Compound, Symmetry, System, Method, Remark, Result
Cd6ZnS4Se3, R3m, -, r2SCAN, -, a 4.175 Å; cell length c 72.25 Å
CuBi3O6, P2/m, -, r2SCAN, -, ΔEf -1.09 eV atom⁻¹
Nb3CrFe8, Cm, "Co-on-Fe substitution (site 1 of 4), 1 in 24", PBEsol, doubtful, a 8.121 Å; unit-cell parameter b 4.689 Å; cell length c 8.129 Å; mean dopant-site bond length (CN = 6) 2.339 Å; volumetric strain based on volume per atom 0.142 %
PrGeSi, Imma, -, r2SCAN, doubtful: it relaxed to a cell whose proportions differ from the given one's by over 8%, "near-Fermi-level density of states (DOS, window half-width ≈ 0.2 eV) 1.015 states/eV per atom; spin polarization near EF 54.13 %; largest single-site spin moment (m_max) 2.071 μ_B"
β-Al2TiO5, -, "Ir-on-Al substitution, 1 in 12", B3PW91, -, calculated max. energy gap near EF 3.228 eV; calculated E_gap (HOMO-LUMO) 3.228 eV
Ba3SrNb2O9, P-3m1, "Zr-on-Nb substitution, 1 in 4", LDA, doubtful: it includes the strain energy of another functional's geometry, substitution energy E_sub 1.11 eV
TiNbO4, Cm, "neutral O vacancy (site 7 of 9), 36-atom cell", r2SCAN+rVV10, "doubtful: the average over energy may be far from the value at the Fermi level itself, and can even change the other way", "near-Fermi-level density of states (DOS, window half-width ≈ 0.4 eV) 0.451 states/eV per atom"
Rh3Ni3Cu2Al8, P4/mmm, "neutral Ni-on-Cu antisite defect, 32-atom cell", r2SCAN, -, average outward breathing displacement of the defect's nearest neighbours -0.033 Å; max. displacement of host atoms 0.043 Å
Ni5Cu7, Pmm2, -, vdW-DF2, -, "near-Fermi-level density of states (DOS, window half-width ≈ 0.4 eV) 1.014 states/eV per atom"
FrMnBr3, P63/mmc, -, r2SCAN, not the ground state, Hill-averaged shear modulus GH 7.02 GPa; Hill-averaged Young's modulus 18.17 GPa; second-order elastic constant C11 25.79 GPa; second-order elastic constant C12 9.12 GPa; second-order elastic constant C13 5.45 GPa; second-order elastic constant C33 42.14 GPa
Na3H2I, -, "(100)-oriented slab, about 9 Å thick (on the ordered crystal's own axes), with Ag for the outermost Na", LDA, -, electron affinity (EA) 3.93 eV
HfWTi2O8, C2/m, -, r2SCAN+D3(BJ), -, "near-Fermi-level density of states (DOS, window half-width ≈ 0.4 eV) 0.297 states/eV per atom; spin polarization near EF 73.44 %; largest single-site spin moment (m_max) 0.734 μ_B"
GdPt2Ge2, P4/nmm, "neutral Pt-on-Ge antisite defect (5-fold site), 30-atom cell", PBEsol, -, "near-Fermi-level density of states (DOS, window half-width ≈ 0.4 eV) 0.744 states/eV per atom; spin polarization near EF -34.25 %; net magnetic moment of the simulation cell (spin only) 41.98 μ_B; largest single-site spin moment (m_max) 6.972 μ_B"
Fe3Co, Cmmm, "neutral Co vacancy, 32-atom cell", r2SCAN, -, average outward breathing displacement of the defect's nearest neighbours -0.086 Å; max. displacement of host atoms 0.090 Å
CrPt5, P4/mmm, -, HSE06, doubtful: it includes the strain energy of another functional's geometry, ΔEf -0.13 eV atom⁻¹
wurtzite MgSe, -, "I-on-Se substitution, 1 in 36", MACE-MPA-0 (machine-learned potential), -, substitution energy E_sub 1.02 eV